{"compound": "amorphous InGaZnO4 of low density (5.24 g/cm³)", "system": "H atom (neighbours Zn at 1.64 Å (which has 2 O), Zn at 1.71 Å (3 O); nearest O at 2.79 and 3.03 Å) at an O vacancy holding one H (charge 0; as H on metal; the missing O was bonded to 2 Ga and 1 Zn; nearest metals Zn at 1.6 Å, Ga at 1.9 Å, Ga at 2.7 Å, Zn at 2.8 Å and Zn at 3.6 Å)", "method": "r2SCAN meta-GGA", "remark": "not checked against measurements; a learned potential made the glass; this form is never the stable one in HSE06", "isotropic ¹H hyperfine coupling [MHz]": 79.6, "principal ¹H hyperfine value (smallest in size) [MHz]": 75.9, "principal ¹H hyperfine value (middle in size) [MHz]": 77.3, "principal ¹H hyperfine value (largest in size) [MHz]": 85.7}